{"formula": "RbMo3Se3", "sg": "P63/m", "xc": "HSE06 with spin-orbit coupling", "proportion of Rashba-type spin texture at the CB edge calculated with HSE06 [%]": 0.00, "valley splitting energy at the top of the valence band with the HSE06 hybrid functional [meV]": 0.000, "difference between the minimum direct gap and the fundamental gap (HSE06+SOC) [eV]": 0.03}
{"formula": "Mg₆Bi₃As", "sg": "R3̄, rhombohedral", "xc": "HSE06 with spin-orbit coupling", "proportion of Rashba-type spin texture at the CB edge calculated with HSE06 [%]": 0.00, "valley splitting energy at the top of the valence band with the HSE06 hybrid functional [meV]": 0.000, "difference between the minimum direct gap and the fundamental gap (HSE06+SOC) [eV]": 0.00}